Computed values

CdPb2HgSTe3 (Pm) by DFT (LDA) (remark: doubtful: it includes the strain energy of another functional's geometry) -> mixing enthalpy with respect to Pm Cd3HgSTe3 and Pm Pb3HgSTe3 41.82 meV atom⁻¹